Simulation summary

PET-OMat-S (machine-learned potential) gives the (100) MoFeRhNi surface in I-4m2 (thickness t = 5.5 Å) a surface energy γ of 2.68 J m-2.

PET-OMAD-S (machine-learned potential) predicts that the (10-10) Ta₆Mo surface in R-3 (thickness t = 10.5 Å) has a surface energy γ of 2.82 J m-2.

SG4 gives the (110) Sr₃Cu₄Al₂ surface in C2/m (thickness t = 16.0 Å) (remark: doubtful: it includes the strain energy of another functional's geometry) a surface energy γ of 1.05 J m-2.

DFT-PBEsol predicts that the (110) WMoAl₂ surface in P4mm (thickness t = 4.6 Å) has a surface energy γ of 1.97 J m-2.

r²SCAN-L predicts that the (001) Ca₅Pd₂ surface in C2/c (thickness t = 11.3 Å) (remark: doubtful: it includes the strain energy of another functional's geometry) has a surface energy γ of 0.71 J m-2.

DFT-PBEsol gives the (100) Fr₂MoOCl₅ surface in I4mm (thickness t = 7.3 Å) a surface energy γ of 0.09 J m-2.

DFT-PBEsol gives the (001) surface of RhGe in Pnma (9.7 Å film) a surface energy γ of 1.81 J m-2.

PET-OMAD-S (machine-learned potential) gives the (001) surface of AlSiP3 in Pnma (6.1 Å film) a surface energy γ of 0.49 J m-2.

AM05 predicts that the (100) surface of HfSbTe in Immm (5.8 Å film) (remark: doubtful: it includes the strain energy of another functional's geometry) has a surface energy γ of 1.09 J m-2.

r²SCAN+D3(BJ)-ATM predicts that the (10-11) hcp Ru surface in P6₃/mmc (thickness t = 8.2 Å) has a surface energy γ of 3.45 J m-2.

DFT (LDA) predicts that the (110) Y₃AlN surface in Cmcm (thickness t = 10.2 Å) (remark: doubtful: it includes the strain energy of another functional's geometry) has a surface energy γ of 1.35 J m-2.

PET-OMAD-S (machine-learned potential) predicts that the (001) Sc₂CuS surface in Cmcm (thickness t = 11.2 Å) has a surface energy γ of 1.37 J m-2.